When Mg3Ti4N7 in C2/m, No. 12 (spin-orbit: if heavy) is calculated with phonons alone in r2SCAN, at 300 K, the phonon-limited resistivity at 300 K is 52.39 μΩ cm and the mean free path of electrons at 300 K in r2SCAN, with any correction for spin-orbit coupling is 5.2 nm. We ran r2SCAN+rVV10 on ordered Hf0.5Zr0.5Cl4 in Cc, No. 9 and found that its bulk modulus is 17 GPa.